DFT (r2SCAN) gives triclinic sodium metaphosphate (No. 2) a highest polar longitudinal frequency of 1345 cm-1. DFT (r2SCAN) predicts that huntite-type erbium aluminum borate has a highest polar longitudinal frequency of 1467 cm-1. r²SCAN and HSE06 gives CaCu3Ga2Sb2O12 (Pn-3) a highest polar longitudinal frequency of 742 cm-1. DFT (r2SCAN) predicts that monoclinic ordered Sc₀.₂₅Ga₀.₇₅N (No. 8) has a highest polar longitudinal frequency of 739 cm-1. DFT (r2SCAN) gives orthorhombic tellurium trioxide (No. 52) a highest polar longitudinal frequency of 844 cm-1. r²SCAN and r²SCAN+rVV10 gives tetragonal AlSe₂Tl (No. 140) a highest polar longitudinal frequency of 378 cm-1. DFT (r2SCAN) predicts that cubic N₁₂P₆SZn₄ (No. 217) has a highest polar longitudinal frequency of 1150 cm-1. r²SCAN+U and HSE06 gives cubic Ba₂CoMoO₆ (No. 225) a highest polar longitudinal frequency of 708 cm-1. r²SCAN and HSE06 gives orthorhombic CuF₇Ru (No. 74) a highest polar longitudinal frequency of 747 cm-1. r²SCAN and r²SCAN+rVV10 gives tetragonal Bi₃O₂S₃ (No. 139) (remark: has imaginary modes) a highest polar longitudinal frequency of 509 cm-1. DFT (r2SCAN) gives NaGaO2 (R-3m) a highest polar longitudinal frequency of 631 cm-1. DFT (r2SCAN) predicts that tetragonal ordered Ba₀.₅Sr₀.₅CuSF (No. 99) has a highest polar longitudinal frequency of 387 cm-1. r²SCAN and r²SCAN+rVV10 predicts that In2(BF4)F (Cm) has a highest polar longitudinal frequency of 1150 cm-1. r²SCAN+U and HSE06 predicts that trigonal Ni₁₅O₂₄Ti₄ (No. 164) has a highest polar longitudinal frequency of 799 cm-1. r²SCAN and r²SCAN+rVV10 predicts that tetragonal Ag₃Ga₂InSe₆ (No. 82) has a highest polar longitudinal frequency of 260 cm-1. r²SCAN+U and HSE06 gives orthorhombic CrO₈VY₂ (No. 22) a highest polar longitudinal frequency of 963 cm-1.